Computed values

Calculations on an O atom (neighbours In at 2.11 Å (which has 6 O), In at 2.13 Å (4 O), In at 2.26 Å (5 O); 2.68 Å from the defect) at an O vacancy (charge +1; the missing O was bonded to 3 In; nearest metals In at 2.1 Å, In at 2.1 Å, In at 2.1 Å, Ga at 3.5 Å and In at 3.8 Å) in amorphous mixed oxide of indium, gallium and zinc in the atomic proportions 3:1:1 with HSE06 on r2SCAN geometries (remark: not checked against measurements; a learned potential made the glass; this form is never the stable one in HSE06) yield an isotropic ¹⁷O hyperfine coupling of -73.0 MHz, a principal ¹⁷O hyperfine value (smallest in size) of -59.0 MHz, a principal ¹⁷O hyperfine value (middle in size) of -60.0 MHz and a principal ¹⁷O hyperfine value (largest in size) of -102 MHz.

Calculations on an O atom (neighbours Ga at 1.81 Å (which has 4 O), Ga at 1.82 Å (3 O), In at 2.20 Å (6 O); 2.49 Å from the defect) at an O vacancy (charge +1; the missing O was bonded to 1 In and 2 Ga; nearest metals Ga at 1.8 Å, Ga at 1.9 Å, In at 2.7 Å, Zn at 3.4 Å and In at 3.5 Å) in amorphous mixed oxide of indium, gallium and zinc in the atomic proportions 1:3:2 with HSE06 on r2SCAN geometries (remark: not checked against measurements; a learned potential made the glass; this form is never the stable one in HSE06) yield an isotropic ¹⁷O hyperfine coupling of -39.7 MHz, a principal ¹⁷O hyperfine value (smallest in size) of -29.2 MHz, a principal ¹⁷O hyperfine value (middle in size) of -29.4 MHz and a principal ¹⁷O hyperfine value (largest in size) of -60.5 MHz.

Calculations on an O atom (neighbours Ga at 1.85 Å (which has 4 O), Zn at 2.07 Å (4 O), In at 2.12 Å (4 O), Zn at 2.38 Å (5 O); 2.14 Å from the defect) at an O vacancy (charge +1; the missing O was bonded to 2 In, 1 Ga and 1 Zn; nearest metals In at 2.1 Å, In at 2.2 Å, Ga at 2.4 Å, Zn at 2.5 Å and In at 3.2 Å) in amorphous InGaZnO4 with r²SCAN (remark: not checked against measurements; a learned potential made the glass; this form is never the stable one in HSE06) yield an isotropic ¹⁷O hyperfine coupling of -63.8 MHz, a principal ¹⁷O hyperfine value (smallest in size) of -51.1 MHz, a principal ¹⁷O hyperfine value (middle in size) of -51.3 MHz and a principal ¹⁷O hyperfine value (largest in size) of -88.9 MHz.

With HSE06 on r2SCAN geometries, we obtain for an O atom (neighbours Ga at 1.87 Å (which has 5 O), Ga at 1.92 Å (5 O), Zn at 1.93 Å (3 O); 1.81 Å from the defect) at an O vacancy holding one H (charge 0; as H on metal; the missing O was bonded to 2 Ga and 1 Zn; nearest metals Ga at 1.9 Å, Ga at 2.0 Å, Zn at 2.1 Å, Ga at 2.6 Å and Zn at 3.1 Å) in amorphous GaZnO_x (Ga/Zn = 2/1) (remark: not checked against measurements; a learned potential made the glass; this form is never the stable one in HSE06) an isotropic ¹⁷O hyperfine coupling of -74.0 MHz, a principal ¹⁷O hyperfine value (smallest in size) of -57.0 MHz, a principal ¹⁷O hyperfine value (middle in size) of -57.0 MHz and a principal ¹⁷O hyperfine value (largest in size) of -108 MHz.